Q: What does r2SCAN give for MnRh₄Al₃ (space group Pmmm, No. 47)?
A: The bulk modulus K is 204 GPa.

Task: estimate the r²SCAN+rVV10 result for the 155Gd Mössbauer spectrum of KGdBeSe₃ (space group Cmcm, No. 63).
Answer: gadolinium isomer shift δIS (rel. to source in SmPd₃ matrix) 0.50 mm/s, Gd quadrupole coupling constant 3.69 mm/s, principal EFG component Vzz at the Gd site 8.39 ×10²¹ V/m² and ηQ(Gd) 0.27

Task: estimate the r²SCAN+rVV10 result for Ta2PtTe6 (space group C2/m).
Answer: σ_abs/V for a small spherical nanoparticle in water at λ = 400–700 nm 11 μm²/μm³ and σ_abs/V for a small spherical nanoparticle in water at λ = 700–1350 nm 3.6 μm²/μm³

Q: What does r2SCAN give for CuAl₃ (space group P4₂/n, No. 86)?
A: The interband ε2 at 0.5 eV is 179, the interband ε2 at 0.75 eV is 98, the interband ε2 at 1 eV is 75, the interband ε2 at 1.25 eV is 63, the interband ε2 at 1.5 eV is 54 and the interband ε2 at 2 eV is 37.

Q: What does r2SCAN give for Ca₂CuFeO₃Se (space group P4/nmm, No. 129)?
A: The principal EFG component Vzz at the Se site is 7.81 ×10²¹ V/m² and the ηQ(Se) is 0.00.

Task: estimate the r²SCAN+U result for Sr2Fe2O5 (space group Pbam).
Answer: dE_g/dP -8.2 meV/GPa, calculated volumetric deformation potential of the energy gap 1.00 eV, calculated hydrostatic deformation potential of the lowest direct gap (dE/d ln V) 0.85 eV, logarithmic derivative of the magnetic moment with respect to volume 0.16 and bulk modulus under hydrostatic loading 122 GPa

Task: estimate the r2SCAN result for V₃GaAl (space group C2/m, No. 12).
Answer: NN V–V separation 2.53 Å, NN Ga–Ga separation 2.55 Å and minimum V–Al interatomic distance 2.63 Å

Task: estimate the r²SCAN+U result for Fr₂Li₂CoO₄ (space group P1̄, No. 2).
Answer: Co-site μ_spin magnitude (incl. SOC) 2.95 Bohr magnetons

Q: What does r2SCAN give for ordered CaAu₂In₀.₅Al₁.₅ (space group P4̄m2, No. 115)?
A: The real part of the dielectric function at 633 nm is -11 and the imaginary part of the relative permittivity at 633 nm is 16.

Q: What does r²SCAN+rVV10 give for KPbSCl (space group R3m)?
A: The minimum Pb–S interatomic distance is 2.83 Å and the minimum K–Cl interatomic distance is 3.07 Å.

Task: estimate the r²SCAN+rVV10 result for C3H6N8O3 (space group P21/c).
Answer: effective mass of holes at 2° to the bc-plane normal 4.1 mₑ, effective mass of holes at 2° to the c-axis 8.8 mₑ and mh* (∥ b) 18 mₑ

Task: estimate the r²SCAN+rVV10 result for BaTiS₄ (space group C2/c, No. 15).
Answer: me* at 10° from c 1.8 mₑ, effective mass of conduction electrons along a direction inclined 10° to the reciprocal lattice vector a* 4.9 mₑ and electron effective mass along b 6.5 mₑ

Task: estimate the r²SCAN+rVV10 result for Na₂TlPbCl₆ (space group R3, No. 146).
Answer: thallium 6s occupation number per atom 1.5, DOS-weighted average of E − E_VBM over occupied Tl 6s states -4.36 eV, thallium 6p occupation number per atom 1.1, lead 6s occupation number per atom 1.9, DOS-weighted average of E − E_VBM over occupied Pb 6s states -6.69 eV and lead 6p occupation number per atom 1.2

Task: estimate the r²SCAN+rVV10 result for SrCaZnSbAs (space group Cmc2₁, No. 36).
Answer: E above hull 21 meV per atom, cohesive energy 3.42 eV per atom, D_calc 4.74 g/cm³ and energy of formation including the spin-orbit interaction -1.080 eV per atom

Q: What does r²SCAN+rVV10 give for Sn₃Te₃Se (space group P2₁/m, No. 11)?
A: The mean Bader basin volume V_Bader of Sn is 23.0 Å^3, the mean Bader basin volume V_Bader of Te is 39.5 Å^3 and the mean Bader basin volume V_Bader of Se is 28.8 Å^3.

Task: estimate the r2SCAN result for Lu₂NiSn₆ (space group Cmmm, No. 65).
Answer: CIELAB lightness L* 81, CIE a* 1, CIE b* 3 and chroma C* 3

Task: estimate the r2SCAN result for HfMnAl2 (space group Cmcm).
Answer: Hf magnetic moment -0.19 Bohr magnetons and Mn magnetic moment 3.12 Bohr magnetons

Task: estimate the r2SCAN result for Ti4Ir7Si6 (space group Im-3m).
Answer: DOS(EF) 0.28 per eV per atom

Task: estimate the r2SCAN result for Nb₅RuPt₄ (space group P4/mmm, No. 123).
Answer: mean Bader basin volume V_Bader of Nb 13.3 Å^3, mean Bader basin volume V_Bader of Ru 17.1 Å^3 and mean Bader basin volume V_Bader of Pt 19.3 Å^3

Q: What does r2SCAN give for Na2Cu2ThSe4 (space group C2/m)?
A: The copper 3d occupation number per atom is 9.8, the DOS-weighted average of E − E_VBM over occupied Cu 3d states is -2.09 eV, the thorium 6d occupation number per atom is 2.4, the thorium 5f occupation number per atom is 0.7, the DOS-weighted average of E − E_VBM over occupied Th 5f states is -1.92 eV and the selenium 4p occupation number per atom is 4.8.

Task: estimate the r²SCAN+rVV10 result for La₆CTe₅ (space group C2/m, No. 12).
Answer: occupied Te 5s band center relative to the Fermi level -11.94 eV, tellurium 5p occupation number per atom 4.4 and occupied Te 5p band center relative to the Fermi level -3.67 eV

Task: estimate the HSE06 result for CsSrCuF₆ (space group Imma, No. 74).
Answer: calculated smallest direct band-gap energy Eg,dir 3.60 eV

Task: estimate the r2SCAN result for CsK₂InO₃ (space group C2/m, No. 12).
Answer: principal EFG component Vzz at the Cs site 6.35 ×10²¹ V/m², ηQ(Cs) 0.07, Cs quadrupolar coupling constant CQ (absolute value) 0.527 MHz, maximum cesium nuclear quadrupole resonance (NQR) frequency 0.113 MHz, principal EFG component Vzz at the In site 15.3 ×10²¹ V/m² and ηQ(In) 0.13

Q: What does r2SCAN give for Ti₂BiAs (space group P6₃/mmc, No. 194)?
A: The second-order elastic constant C11 is 165 GPa, the second-order elastic constant C12 is 67.9 GPa, the second-order elastic constant C13 is 78.8 GPa, the second-order elastic constant C33 is 164 GPa and the second-order elastic constant C44 is 95.2 GPa.